Simulation summary

PET-MAD-S 1.6 (machine-learned potential) gives SiGe4C7 [Cm, No. 8] (remark: doubtful: the cell and its end members may not have kept one structure) an enthalpy of mixing ΔH_mix from the Cm end members Si5C7 and Ge5C7 of 99.90 meV atom⁻¹. r²SCAN gives Si3Ge2C7 [Cm] (remark: doubtful: the cell and its end members may not have kept one structure) an enthalpy of mixing ΔH_mix from the Cm end members Si5C7 and Ge5C7 of 10.96 meV atom⁻¹.